Computed values

We ran HSE06@PBE on a nanosheet of lead selenide and found that its ionisation energy is 4.59 eV.
When a nanosheet of Bi2Ga2SeS3Te2 is calculated with PBEsol (remark: doubtful), the ionisation energy is 5.13 eV.
When a nanosheet of Ge2SSe is calculated with PBEsol, the ionisation energy is 4.38 eV.
We ran PBEsol on a nanosheet of GeSSe (+2% biaxial strain in its plane) (remark: doubtful) and found that its ionisation energy is 6.19 eV.
We ran PBE on a nanosheet of CaZnBr4 and found that its ionisation energy is 7.30 eV.
We ran HSE06 on a sheet of AlPS4 (on the lattice of CrPS4) and found that its ionisation energy is 6.86 eV.
We ran r2SCAN on a nanosheet of WSeTe (remark: doubtful) and found that its ionisation energy is 5.50 eV.
When a nanosheet of GePH6F is calculated with PBE+D2 (remark: doubtful), the ionisation energy is 7.23 eV.
We ran optB86b-vdW on a nanosheet of BiSbSe3 and found that its ionisation energy is 5.88 eV.
We ran PBE0@PBE on a nanosheet of gallium(II) sulfide and found that its ionisation energy is 7.16 eV.
We ran PBEsol on a nanosheet of GeBi2S2Te2 (remark: doubtful) and found that its ionisation energy is 5.64 eV.
When a nanosheet of germanium monosulfide (on the lattice of GeSe) is calculated with LDA, the ionisation energy is 5.26 eV.